Calculated properties

## LiTl2GaF6 (P-3m1), neutral Ga-on-Tl antisite, 30-atom cell
GGA-PBEsol results
calculated widest gap near the Fermi level: 3.775 eV
calculated gap between filled and empty levels: 3.775 eV

## Cd3Hg3S4Se2 (P3m1)
HSE results
remark: doubtful
calculated widest gap near the Fermi level: 0.680 eV

## Be₂Ge₂PAs₃ (C2), Pb-on-Ge substitution, 1-in-8 replacement
HSE results
calculated widest gap near the Fermi level: 1.098 eV
calculated gap between filled and empty levels: 1.098 eV

## MgGaAlO₄ (Cm), neutral missing O atom (site 3 of 6), 28 atoms/cell
HSE results
calculated widest gap near the Fermi level: 3.502 eV
calculated gap between filled and empty levels: 3.502 eV